Computed values

Within HSE06 on r2SCAN geometries, interstitial H at the Si core of the Frank partial of vacancy type in silicon carbide [P63mc, hexagonal] (4H polytype, b = 1/4[0001], ξ along ⟨11-20⟩, faulted (0001) plane, lowest-energy core among those searched, 12.3 Å line length per defect) (remark: the same calculation in r2SCAN missed its lab check in Si) is found to have a segregation energy to the dislocation with EF at VBM + 0.59 eV, sign chosen so that positive means attraction of 1.75 eV and a segregation energy to the dislocation with EF at VBM + 2.27 eV, sign chosen so that positive means attraction of 1.81 eV.
V on Mo's site at the 1/2⟨111⟩ edge dislocation in Mo [Im-3m] (Burgers vector 1/2⟨111⟩, line along ⟨112⟩, glide plane (110), one defect per 7.7 Å of line) was studied in r2SCAN on PBEsol geometries (remark: this method missed its lab check in other metals), where its defect–dislocation interaction energy, with attraction counted as positive equals 0.31 eV.
Within r2SCAN, Cu on an interstitial site at the 90° Lomer dislocation in silicon [Fd-3m, cubic] (Burgers vector 1/2⟨110⟩, line along ⟨110⟩, glide plane (001), core structure: 5/7 ring, one defect per 15.4 Å of line) (remark: this method missed its lab check; the crystal between the cell's cores is strongly sheared) is found to have a binding energy to the dislocation in charge state +1 (positive = attractive) of 0.29 eV, a binding energy to the dislocation in charge state 0 (positive = attractive) of 0.55 eV and a binding energy to the dislocation in charge state -1 (positive = attractive) of 0.87 eV.
Within r2SCAN on PBEsol geometries, interstitial N at the basal ⟨a⟩ edge dislocation in Ru [P63/mmc] (Burgers vector 1/3⟨11-20⟩, line along ⟨1-100⟩, glide plane (0001), one defect per 9.3 Å of line) (remark: this method missed its lab check in other metals) is found to have a defect–dislocation interaction energy, with attraction counted as positive of 2.01 eV.
Within r2SCAN on PBEsol geometries, substitutional Cr (Rh site) at the 1/2⟨110⟩ dislocation of 60° character in rhodium [Fm-3m, cubic] (1/2⟨110⟩(111) slip system, dislocation line along ⟨110⟩, one defect every 8.0 Å along the dislocation) (remark: this method missed its lab check in other metals) is found to have a defect–dislocation interaction energy, with attraction counted as positive of 0.11 eV.
Within RPBE on PBEsol geometries, Al-site Pd impurity at the edge dislocation (b = 1/2⟨110⟩) in aluminum [Fm-3m, cubic] (1/2⟨110⟩(111) slip system, dislocation line along ⟨112⟩, one defect every 9.8 Å along the dislocation) (remark: the same calculation in r2SCAN missed its lab check) is found to have a defect–dislocation interaction energy, with attraction counted as positive of 0.16 eV.
Within r2SCAN on PBEsol geometries, Hf on Cu's site at the 1/2⟨110⟩ edge dislocation in Cu [Fm-3m] (Burgers vector 1/2⟨110⟩, line along ⟨112⟩, glide plane (111), one defect per 8.7 Å of line) (remark: this method missed its lab check) is found to have a defect–dislocation interaction energy, with attraction counted as positive of 0.53 eV.
Interstitial H at the core of the pure screw threading dislocation with b = [0001] in gallium nitride [P63mc, hexagonal] (b = [0001], line direction [0001], lowest-energy core found, one defect every 10.4 Å along the line) was studied in dielectric-dependent r2SCAN hybrid on r2SCAN geometries (remark: the same calculation in r2SCAN missed its lab check in Si), where its binding energy to the dislocation in charge state +1 (positive = attractive) equals 2.19 eV.
Within RPBE on PBEsol geometries, W-site Ag impurity at the screw dislocation (b = 1/2⟨111⟩) in tungsten [Im-3m, cubic] (b = 1/2⟨111⟩, line direction ⟨111⟩, defect spacing of 8.2 Å along the line) (remark: the same calculation in r2SCAN missed its lab check) is found to have a defect–dislocation interaction energy, with attraction counted as positive of 0.97 eV.
Si_Ga substitutional defect at a 90° Shockley partial with As core in gallium arsenide [F-43m, cubic] (Burgers vector 1/6⟨112⟩, line along ⟨110⟩, glide plane (111), core structure: glide set, with the double-period reconstruction, one defect per 16.0 Å of line) was studied in r2SCAN (remark: this method missed its lab check in Si; includes the potential of a charged line, which depends on the cell), where its segregation energy to the dislocation with EF at VBM + 0.2 eV, sign chosen so that positive means attraction equals 0.04 eV and its segregation energy to the dislocation with EF at VBM + 0.82 eV, sign chosen so that positive means attraction equals 1.35 eV.
Interstitial sulfur atom at the 1/2⟨110⟩ edge dislocation in iridium [Fm-3m, cubic] (1/2⟨110⟩(111) slip system, dislocation line along ⟨112⟩, one defect every 9.4 Å along the dislocation) was studied in r2SCAN on PBEsol geometries (remark: this method missed its lab check in other metals), where its defect–dislocation interaction energy, with attraction counted as positive equals 5.39 eV.
Si on Ge's site at the 30° Shockley partial in Ge [Fd-3m] (Burgers vector 1/6⟨112⟩, line along ⟨110⟩, glide plane (111), core structure: glide set, with its core atoms paired along the line, one defect per 16.1 Å of line) was studied in r2SCAN (remark: this method missed its lab check in Si), where its binding energy to the dislocation in charge state 0 (positive = attractive) equals 0.05 eV.